First-principles data

r2SCAN gives the (110) surface of Ca3Hg (Pnma) a surface energy σ of 0.61 J/m².
r2SCAN predicts that the (10-10) face of Ge3Sc5 (No. 193) has a surface energy σ of 1.59 J/m².